Formula & Space group & Functional & Formation energy per sulfur atom in the random phase approximation [eV] \\
\hline
copper disulfide (CuS$_{2}$) & #62 & derived from the RPA on formation and cohesion (on r²SCAN's orbitals) & -0.18 \\
AgCu3S8 & R-3 & derived from the RPA on formation and cohesion (on r²SCAN's orbitals) & -0.17 \\
SnPd$_{2}$S$_{12}$ & #2 & derived from the RPA on formation and cohesion (on r²SCAN's orbitals) & -0.20 \\